{"formula": "SrCa3O4", "sg": "Pm-3m", "xc": "r2SCAN0", "formation energy [eV/atom]": -3.10}
{"formula": "AgCuIn2S4", "sg": "I-4", "xc": "r²SCAN", "formation energy [eV/atom]": -0.60}
{"formula": "PuOsSi", "sg": "Pnma", "xc": "r²SCAN", "volume [Å³/atom]": 17.8}
{"formula": "KPb4Se5", "sg": "C2/m", "xc": "r2SCAN+rVV10", "density [g/cm³]": 7.22, "energy above competing phases [meV/atom]": 28, "cohesive energy [eV/atom]": 3.42, "states at Fermi level [per eV per atom]": 0.56}
{"formula": "Hg2Ru2O7", "sg": "Fd-3m", "xc": "HSE", "calculated band gap [eV]": 1.09}
{"formula": "TiV4W", "sg": "C2/m", "case": "spin-paired calculation", "xc": "r²SCAN", "formation energy [eV/atom]": 0.02}
{"formula": "BiCu16Ga15Te16S16", "sg": "P1", "xc": "r2SCANh", "volume [Å³/atom]": 22.9}
{"formula": "chalcopyrite AgAlTe2", "case": "face: (1 0 2)", "xc": "a search for surface states (r2SCAN+rVV10)", "calculated part of the gap that surface states fill [eV]": 0.30, "calculated reach of filled surface states into the gap [eV]": 0.05, "calculated reach of empty surface states into the gap [eV]": 0.25}
{"formula": "Co8Ni", "sg": "I4/mmm", "xc": "r²SCAN", "largest atomic moment [μB]": 1.97, "magnetisation [T]": 1.87, "size of the spin polarisation at Fermi level [%]": 63, "lead of parallel spins over the best other order [meV per magnetic atom]": 201}
{"formula": "HfTa2Se6", "sg": "C2/m", "xc": "r2SCAN+D4", "shear modulus [GPa]": 25, "Young's modulus [GPa]": 60}
{"formula": "Rb2Pb2Te3", "sg": "C2/c", "xc": "r2SCAN+rVV10", "elongation of the equilibrium shape": 1.04, "flatness of the equilibrium shape": 1.039, "share of the equilibrium shape on its main form of face [%]": 20, "mean surface energy of the equilibrium shape [J/m²]": 0.28, "formation energy of a 5 nm particle [eV per atom]": -0.714, "sphericity of the equilibrium shape": 0.95}
{"formula": "Ag6ZnGa", "sg": "P4/mmm", "case": "(112) surface", "xc": "RPBE", "adsorption energy of whole O2 in RPBE [eV]": -0.41}
{"formula": "Nb3TeI3Cl4", "sg": "P3m1", "xc": "G0W0@r2SCAN", "calculated band gap by G0W0 [eV]": 1.51}
{"formula": "Sb3Te2Se2", "sg": "C2/m", "xc": "r2SCAN+rVV10", "elongation of the equilibrium shape": 1.05, "flatness of the equilibrium shape": 1.318, "share of the equilibrium shape on its main form of face [%]": 36, "mean surface energy of the equilibrium shape [J/m²]": 0.26, "formation energy of a 5 nm particle [eV per atom]": -0.061, "sphericity of the equilibrium shape": 0.91}
{"formula": "Mn7F16", "sg": "P-1", "xc": "r2SCAN+U", "bulk modulus [GPa]": 62}
{"formula": "Li7AsN4", "sg": "P-43m", "xc": "r²SCAN", "density [g/cm³]": 2.75, "cohesive energy [eV/atom]": 3.31}
{"formula": "SrZnFe(PO4)2", "sg": "P-1", "xc": "HSE06 (on a learned potential's structures, which DFT didn't relax again where its forces were small, with any size correction from that potential's own relaxations, and in HSE06's lattice)", "migration barrier for interstitial H along the easiest path, by HSE06 [eV]": 0.711}
{"formula": "Sr3LaO4", "sg": "C2/m", "xc": "r²SCAN", "bulk modulus [GPa]": 102}
{"formula": "Zr6Pd7Al16", "sg": "Fm-3m", "xc": "r²SCAN", "formation energy [eV/atom]": -0.80}
{"formula": "CaAg2Bi2", "sg": "Cmcm", "case": "(021) surface", "xc": "r²SCAN", "surface energy [J/m2]": 0.55}
{"formula": "Y4SiN3", "sg": "P63/mmc", "case": "(10-12) surface", "xc": "r²SCAN", "surface energy [J/m2]": 1.58}
{"formula": "LaTa2O6", "sg": "C2/m", "case": "(20-1) surface", "xc": "r²SCAN", "surface energy [J/m2]": 0.87}
{"formula": "RhSbSe", "sg": "P213", "case": "elements: metals", "xc": "r²SCAN", "energy of the cheapest swap of two unlike atoms [eV]": 4.66}
{"formula": "Zr5CuIn3", "sg": "P-62m", "case": "(21-31) surface", "xc": "GGA-PBEsol", "surface energy [J/m2]": 1.73}